| Crystal | Case | Theory | Remark | Result |
|---|---|---|---|---|
| vacuum-separated ZrO2 (001) slab containing 6 cation planes and constructed from the non-centrosymmetric orthorhombic structure (space group Pca2_1) | polar axis c, with 2 H2O taken up on each face and 1 × (H⁺ taken off on the positive face and H⁺ added on the negative face) per 27 Å² cell | r2SCAN+rVV10 | not checked against measurements | mean bond length ⟨d⟩ between OH and its 2 cation neighbours on the face with negative bound charge 2.20 Å; average Bader charge of OH coordinated to 2 cations on the negatively polarized surface -0.69 e; average cation–H2O bond length for 1-fold coordinated H2O on the negative polar surface 2.28 Å; mean Bader charge of H2O ligands bound to 1 cation on the face at the negative end of the polarization -0.02 e |
| vacuum-separated HfO2 (111) slab containing 8 cation planes and constructed from the non-centrosymmetric orthorhombic structure (space group Pca2_1) | polar axis c, with 4 H2O taken up on each face and 1 × (H⁺ taken off on the positive face and H⁺ added on the negative face) per 45 Å² cell | r2SCAN+rVV10 | not checked against measurements | mean bond length ⟨d⟩ between OH and its 2 cation neighbours on the face with negative bound charge 2.19 Å; average Bader charge of OH coordinated to 2 cations on the negatively polarized surface -0.70 e; mean Bader charge of H2O bound to no cations (at the polarization's negative face) -0.02 e; average cation–H2O bond length for 1-fold coordinated H2O on the negative polar surface 2.32 Å; mean Bader charge of H2O ligands bound to 1 cation on the face at the negative end of the polarization 0.01 e |